Formula & System & Functional & Remark & Result \\
\hline
amorphous SiO2 surface with 1.4 free OH/nm² & etch step (*O)3SiF + HF(g) + H2O(g) → (*O)2SiF2 + *OH + H2O(g) (HF breaking the Si-O back bond, with H2O as the proton's relay), 1.45 nm² slab cell, reaction at the Si with starting bonds of 1.58 Å to F and 1.63, 1.63 and 1.65 Å to O, of which the 1.65 Å one is cleaved & HSE06-D3(BJ)//r2SCAN+rVV10 & one patch of a glass that a learned potential made; one site of one small amorphous model; other bonds change too; the saddle covers only part of the step; the surface is metastable, as it has a lower form & theoretical thin-slab bandgap (transition state, surface states included) 6.63 eV \\
bare β-Si3N4(0001) & reaction ZrCl4 → ZrCl3* + Cl* (dissociative adsorption), 1.50 nm² cell & r2SCAN+rVV10 & other bonds change too & theoretical electronic gap of the thin slab model with its surface states in the TS structure 1.66 eV \\